Crystal & System & Method & Remark & Result \\
\hline
Si_Hf substitutional defect in the TiN(111)/m-HfO$_2$(001)/TiN(111) heterostructure & 2.4 Å from the electrode's outer plane at interface 1, at a site bonded to 6 O, 6.3×10¹³ per cm² & r2SCAN & one site in one model; the defect moves or rebonds away from this site & change in the electrode's Bader electron count caused by the defect -0.09; shortest interatomic distance from the Si atom to a bonded neighbor, O 1.660 angstrom; Bader charge of the Si atom 1.66 e \\
H interstitial in a metal–insulator–metal stack of amorphous Al$_2$O$_3$ with Ru(0001) electrodes & 3.4 Å from the electrode's outer plane at interface 1, in the amorphous Al2O3, 10.5×10¹³ per cm² & r2SCAN & one site in one model & change in the electrode's Bader electron count caused by the defect 0.50; Bader charge of the H atom 0.59 e; shortest interatomic distance from the H atom to a bonded neighbor, O 0.970 angstrom \\